DFT results

Crystal & System & Theory & Remark & Si IAO charge (ground state) [e] \\
\hline
SiO2 on Si(001) under 1.5% biaxial tension & Si atom (bonded to 1 O at 1.68 Å and 3 Si at 2.33 to 2.40 Å; 2.0 Å into the Si from the interface) in a stack & DFT-HSE06 & one small model of the interface & 0.47 \\